Computed values

formula	space group	case	theory	remark	surface energy σ [J m-2]
Zr2Ge(100) surface	I4/mmm, tetragonal	5.8 Å film	optPBE-vdW	doubtful: it includes the strain energy of another functional's geometry	1.83